| Compound | Symmetry | System | Method | Bulk modulus [GPa] |
|---|---|---|---|---|
| Li$_{2}$LaCd | Fm-3m, No. 225 | lattice fixed to that of Li$_{2}$LaIn | DFT (PBE) | 36 |
| ordered W$_{0.5}$Mo$_{0.5}$STe | P-6m2, No. 187 | - | PBE+D3(BJ) | 58 |